Computed values

Formula	Symmetry	System	Method	Remark	Result
Rb2TiBr2Cl4	I4/mmm	-	hybrid DFT (HSE06)	-	θ_D from the mean sound velocity 143.1 K
melilite-type ZnSr2Si2O7	-	In substitutional on Zn (In(Zn)), 1 in 4	r²SCAN+D3(BJ)-ATM	-	calculated max. energy gap near E_F 3.432 eV; calculated energy separation between the highest filled and lowest empty states 0.249 eV
AlCr8Ta2Hf	P3m1, no. 156	neutral Ta vacancy (V(Ta)) (next to 3 Al, 12 Cr and 1 Ta), 36-atom cell, from the pure elements	optB86b-vdW	doubtful: it includes the strain energy of another functional's geometry	formation energy E_f 5.14 eV
scheelite-type VYO4	I41/a, no. 88	Cd substitutional on vanadium (Cd(V)), 1 in 4	DFT (r2SCAN)	-	a-axis lattice constant 5.167 angstrom; cell length c 11.28 angstrom; ⟨d_NN⟩ (dopant site, 4-fold coordination) 2.141 angstrom; volume change per atom 6.127 %
Nb2La2O5S2	I4/mmm, no. 139	-	optB88-vdW	-	density of states within about 0.4 eV of the Fermi energy 0.361 states/eV per atom
Zr3Hf2Se7Te3	P1, no. 1	Sb substitutional on Se (Sb(Se)) (site 4 of 7), 1 in 14	PET-OMat-S (machine-learned potential)	doubtful: it includes the strain energy of another functional's geometry	substitutional energy 2.28 eV
AuRu2Nb2	P4/mbm, no. 127	neutral Au vacancy (V(Au)), 30-atom cell, from the pure elements	DFT (r2SCAN)	-	formation energy E_f 2.23 eV
CuAgCo2	R3m, no. 160	(11-20) surface, 7.8 Å film	r²SCAN+rVV10	-	density of states within about 0.2 eV of the Fermi energy 0.575 states/eV per atom; spin polarization around the Fermi energy -43.89 %; largest on-site spin moment 2.115 Bohr magnetons
H3OBr	-	neutral H vacancy (V(H)) in a sheet, 35-atom cell	hybrid DFT (HSE06)	doubtful	electron affinity 5.98 eV
Al5ZrSc2	I4/mmm, no. 139	neutral Zr vacancy (V(Zr)), 32-atom cell	DFT (r2SCAN)	-	mean outward relaxation of the nearest neighbours around the defect -0.070 angstrom; maximum host-atom displacement Δr_max 0.087 angstrom
In6TeS2Se3	-	free-standing 2D crystal	DFT (PBEsol)	doubtful	electron affinity 4.27 eV
InAuHf	I4/mmm, no. 139	(110) surface, 4.8 Å film	HSE12	-	density of states within about 0.2 eV of the Fermi energy 0.540 states/eV per atom
ZrNi4Ag	F-43m	neutral Ag vacancy, 24-atom cell	vdW-DF-C09	-	density of states within about 0.4 eV of the Fermi energy 0.821 states/eV per atom
MoTaS2Se2	P3m1, no. 156	P substitutional on Se (P(Se)) (site 1 of 4), 1 in 12	HSE06+D3(BJ)	-	density of states within about 0.4 eV of the Fermi energy 0.377 states/eV per atom
FeIr6Pt	P4/mmm	neutral Ir vacancy (next to 2 Fe, 8 Ir and 2 Pt), 32-atom cell	hybrid DFT (HSE06)	-	density of states within about 0.4 eV of the Fermi energy 0.710 states/eV per atom; spin polarization around the Fermi energy 7.05 %; largest on-site spin moment 3.619 Bohr magnetons
CuBSTe	I212121, no. 24	-	DFT (PBEsol)	doubtful	average ε_∞ 11.10; n_∞ (orientational average) 3.332